- Ti3TaC2N2 (11-20) surface (R-3m, No. 166), 4.6 Å thin film: HSE (remark: doubtful: it includes the strain energy of another functional's geometry) surface energy σ 3.5 J/m²
- FrMnBr3 (P63/mmc), (10-10) surface, 6.6 Å film: r²SCAN+rVV10 (remark: not the ground state; doubtful: it includes the strain energy of another functional's geometry) surface energy σ 0.2 J/m²
- MgAuSb (110) surface (F-43m, No. 216), 13.7 Å thin film: HSE (remark: doubtful: it includes the strain energy of another functional's geometry) surface energy σ 0.7 J/m²
- Zr2Ni3CuGa2 (11-20) surface (P3m1, No. 156), 10.2 Å thin film: r²SCAN+rVV10 (remark: doubtful: it includes the strain energy of another functional's geometry) surface energy σ 2.3 J/m²
- NbCr (110) surface (Pm-3m, No. 221), 8.7 Å thin film: rVV10 surface energy σ 2.8 J/m²
- BaScP (100) surface (P4/nmm, No. 129), 10.5 Å thin film: HSE (remark: doubtful: it includes the strain energy of another functional's geometry) surface energy σ 0.8 J/m²
- Ra2SrPo3 (10-10) surface (P-3m1, No. 164), 13.1 Å thin film: HISS (remark: doubtful: it includes the strain energy of another functional's geometry) surface energy σ 0.7 J/m²
- Ni2AgCu5 (Pmm2), (110) surface, 8.3 Å film: SevenNet-0 (machine-learned potential) surface energy σ 1.2 J/m²
- ScTi3In3 (0001) surface (P63/m, No. 176), 9.4 Å thin film: HSE (remark: doubtful: it includes the strain energy of another functional's geometry) surface energy σ 1.2 J/m²
- GdPdTl (10-10) surface (P-62m, No. 189), 20.0 Å thin film: HSE (remark: doubtful: it includes the strain energy of another functional's geometry) surface energy σ 1.2 J/m²
- Zr2Ag3 (110) surface (I4/mmm, No. 139), 7.1 Å thin film: HSE03 (remark: doubtful: it includes the strain energy of another functional's geometry) surface energy σ 1.5 J/m²
- V2Pd (100) surface (P4/nmm, No. 129), 4.4 Å thin film: r²SCAN+D3(BJ) (remark: doubtful: it includes the strain energy of another functional's geometry) surface energy σ 2.8 J/m²
- LaAu2ZnAl (100) surface (I-4m2, No. 119), 8.4 Å thin film: GGA-PBEsol surface energy σ 1.2 J/m²
- AgCu5 (010) surface (Cmmm, No. 65), 10.9 Å thin film: r²SCAN surface energy σ 1.8 J/m²
- BaSn2Ge2 (I4/mmm), (100) surface, 4.9 Å film: mBEEF (remark: doubtful: it includes the strain energy of another functional's geometry) surface energy σ 0.4 J/m²
- Ti5Pt4Pd (110) surface (P4/mmm, No. 123), 7.9 Å thin film: EAM (force field) surface energy σ 1.7 J/m²
- CaFeCoC2 (100) surface (I-4m2, No. 119), 5.1 Å thin film: LDA (remark: doubtful: it includes the strain energy of another functional's geometry) surface energy σ 2.6 J/m²
- MnFeB3 (001) surface (Cmcm, No. 63), 7.4 Å thin film: r²SCAN surface energy σ 2.6 J/m²
- V4AgTe8 (001) surface (F-43m, No. 216), 10.9 Å thin film: LDA (remark: doubtful: it includes the strain energy of another functional's geometry) surface energy σ 0.5 J/m²
- IrBiO4 (001) surface (P21/c, No. 14), 7.3 Å thin film: r²SCAN+D3(BJ) surface energy σ 1.1 J/m²
- ScPd (110) surface (Cmcm, No. 63), 9.4 Å thin film: r²SCAN+D3(BJ)-ATM surface energy σ 1.7 J/m²
- Au2Ag3Cu2 (110) surface (Cmmm, No. 65), 12.0 Å thin film: PET-OMAD-S (machine-learned potential) surface energy σ 1.3 J/m²
- CdS (R3m), (11-20) surface, 10.3 Å film: GGA-PBEsol surface energy σ 0.4 J/m²
- Ti4MoN4 (I4/m), (100) surface, 9.9 Å film: r²SCAN surface energy σ 2.4 J/m²
- TaIrO4 (100) surface (C2/m, No. 12), 17.8 Å thin film: MS0 (remark: doubtful: it includes the strain energy of another functional's geometry) surface energy σ 1.6 J/m²
- LaNb2O6 (C2/m), (010) surface, 8.1 Å film: GGA-PBEsol surface energy σ 0.8 J/m²
- PdPtGe (11-20) surface (P3m1, No. 156), 6.1 Å thin film: SevenNet-l3i5 (machine-learned potential) surface energy σ 1.0 J/m²
- SrCa2Mg2Ga2 (11-20) surface (R-3m, No. 166), 9.7 Å thin film: HSE (remark: doubtful: it includes the strain energy of another functional's geometry) surface energy σ 0.7 J/m²
- Fe3Co2Pt4 (001) surface (C2/m, No. 12), 15.0 Å thin film: BEEF-vdW (remark: doubtful: it includes the strain energy of another functional's geometry) surface energy σ 2.1 J/m²
- CaF2-type platinum dialuminide (311) surface, 7.1 Å thin film: HSE (remark: doubtful: it includes the strain energy of another functional's geometry) surface energy σ 1.8 J/m²
- MgZn2N2 (11-20) surface (P-3m1, No. 164), 9.9 Å thin film: r²SCAN+D3(BJ) surface energy σ 2.1 J/m²
- InAl2As3 (010) surface (Cc, No. 9), 6.2 Å thin film: SOGGA (remark: doubtful: it includes the strain energy of another functional's geometry) surface energy σ 0.8 J/m²